AlBAs₂ (space group R3m), (112̄0) slab, 5.5 Å film / LDA / mean NN distance 2.069 Å / extent of the slab's atomic coordinates along the surface normal 4.465 Å / shortest interatomic distance d_min 1.770 Å
MnFe₃ (space group R3̄m), (112̄0) slab, 3.6 Å film / PBEsol (remark: doubtful) / mean NN distance 2.230 Å / extent of the slab's atomic coordinates along the surface normal 2.197 Å / shortest interatomic distance d_min 2.107 Å
CrSb2 (space group Pnnm), (010) surface, 13.8 Å film / PBE (remark: not the ground state) / mean NN distance 2.731 Å / extent of the slab's atomic coordinates along the surface normal 12.71 Å / shortest interatomic distance d_min 2.694 Å
InSe (space group R3m), sheet, 3 layers / PBE+D3(BJ) / mean NN distance 2.656 Å / separation of the outermost nuclei along the surface normal 21.97 Å / mean interlayer d-spacing 8.299 Å
AuCu3-type ScIn₃ (space group Pm3̄m), (1 1 1) slab, 10.3 Å film / PBEsol / mean NN distance 3.068 Å / extent of the slab's atomic coordinates along the surface normal 8.138 Å / shortest interatomic distance d_min 3.018 Å
PtNiAl₂ (space group Pmn2₁), (1 0 0) slab, 8.3 Å film / PBE / mean NN distance 2.495 Å / extent of the slab's atomic coordinates along the surface normal 6.200 Å / shortest interatomic distance d_min 2.458 Å
AuCu3OS (space group R3m), (11-20) surface, 9.8 Å film / PBE / mean NN distance 2.005 Å / extent of the slab's atomic coordinates along the surface normal 7.347 Å / shortest interatomic distance d_min 1.889 Å
CoPt₂NiSi₂ (space group R3m), (112̄0) slab, 3.8 Å film / PBEsol / mean NN distance 2.258 Å / extent of the slab's atomic coordinates along the surface normal 2.496 Å / shortest interatomic distance d_min 2.191 Å